With ωB97M-V//ωB97X-D3(BJ), we obtain for gaseous V(SMe)4 (name: tetrakis(methanethiolato)vanadium) a V(3d) character of the attached electron's orbital at the anion's equilibrium geometry of 65 %, a S(3p) character of the attached electron's orbital at the anion's equilibrium geometry of 32 % and a root-mean-square radius of the excess electron's orbital at the optimized anion geometry of 1.7 Å.